At the G0W0@r2SCAN (with r2SCAN's spin-orbit coupling added) level, triclinic BiB₃O₆ (P-1, triclinic) shows a computed spin-orbit-corrected G0W0 minimum direct gap of 6.30 eV and a smallest vertical gap minus band gap by single-shot GW including spin-orbit effects of 0.06 eV.
At the PBEsol level, BN: monolayer hexagonal BN with 2 N removed, structure 7943f7 shows a relative energy (starting structure = 0) of -1.61 eV.
At the PBE level, TiN on 1.8 nm HfO2 and 0.5 nm SiO2, oxygen plane with 3 N, contact plane with 4 W shows a gate voltage at threshold of 0.177 V, a channel carrier density n_s of 9.79 10¹²/cm², an effective work function of the gate electrode (Φ_m,eff) of 4.37 eV and a work of separation of 6.73 J/m2.
At the DFT-r2SCAN level, hexagonal OsErSi (P-62m, hexagonal) shows a formation enthalpy of -0.74 eV/atom.
At the r2SCAN+rVV10 level, monoclinic NaCs₂SbI₆ (P2₁/c, monoclinic) shows a net magnetic moment μ of 0.00 μ_B/atom.
According to DFT-r2SCAN, orthorhombic WTaRbO₆ (Ima2, orthorhombic) has an atomic volume of 15.6 A^3/atom.
At the optB86b-vdW level, rhombohedral SnTlF₃ (R-3, rhombohedral) shows a net magnetic moment μ of 0.00 μ_B/atom.
At the r2SCAN+rVV10 level, tetragonal PdCs₂Br₄F₂ (I4/mmm, tetragonal) shows a formation enthalpy of -1.53 eV/atom.
At the DFT-r2SCAN level, orthorhombic ZnCaSrF₆ (Cmcm, orthorhombic) shows a crystallographic density D_x of 4.22 g/cm^3, an E_hull (compound itself excluded from the hull) of 51 meV per atom and an atomisation energy per atom of 4.82 eV/atom.
According to DFT-r2SCAN, tetragonal CdPd₂La₂(100) (P4/mbm, tetragonal) has a specific surface energy of 1.02 J/m2.
According to DFT-r2SCAN, rhombohedral AgNO₃ (R-3c, rhombohedral) has a computed energy band gap of 2.06 eV.
At the DFT-r2SCAN level, orthorhombic In₂HgS₄ (Pmm2, orthorhombic) shows a net magnetic moment μ of 0.00 μ_B/atom.
According to DFT-r2SCAN, tetragonal Ta₂Si (I4/mcm, tetragonal) has a net magnetic moment μ of 0.00 μ_B/atom.
At the r2SCAN+rVV10 level, monoclinic NaAsSe₂ (Cc, monoclinic) shows a crystallographic density D_x of 4.13 g/cm^3, an E_hull (compound itself excluded from the hull) of -34 meV per atom and an atomisation energy per atom of 3.04 eV/atom.
At the DFT-r2SCAN level, the (10-11) surface of CsAu2Sn2 (P-3m1) (remark: perhaps lowered by a distortion) shows a specific surface energy of 0.38 J/m2.
According to r2SCAN+rVV10, AuInGa (F-43m) has a crystallographic density D_x of 10.00 g/cm^3, an E_hull (compound itself excluded from the hull) of 35 meV per atom, an atomisation energy per atom of 3.38 eV/atom and a density of states at the Fermi energy of 0.30 per eV per atom.
According to r2SCAN+U, monoclinic MnNi₂NaO₆ (C2, monoclinic) has a net magnetic moment μ of 0.00 μ_B/atom.
At the PBE hop and exchange barriers with kinetic Monte Carlo level, Ag/Ag(100) (T = 412 K, F = 100 ML/s) shows a fraction of atoms exchanged into the seed layer of 0.0 %.
At the r2SCAN+D4 level, monoclinic NbO₂Cl (P2₁/m, monoclinic) shows an atomic volume of 16.1 A^3/atom.
According to DFT-r2SCAN, rhombohedral MgPbF₆ (R-3, rhombohedral) has a crystallographic density D_x of 5.23 g/cm^3, an E_hull (compound itself excluded from the hull) of -34 meV per atom and an atomisation energy per atom of 3.98 eV/atom.
According to HSE (25% exact exchange, 33% in cubic BN) defect energies in mass action, boron-doped diamond (C) with [B] = 10^19.3 cm⁻³ grown at 1700 °C (remark: in holes, at the solubility limit) has a log₁₀ of the upper limit on doping in cm⁻³ of 18.43.
At the DFT-PBE level, the (110) surface of B2 RuGa (Pm-3m) shows a specific surface energy of 1.68 J/m2.
According to DFT-r2SCAN, tetragonal Ni₄ZrAs₂ (P4₂/mnm, tetragonal) has a formation enthalpy of -0.57 eV/atom.
At the RPBE level, −1% strained Pd/Ir(111) shows an ε_d − E_F of -2.28 eV, an E_exch with layer 2 (minimum) of 0.79 eV and a deviation of OH above the scaling line of 0.06 eV.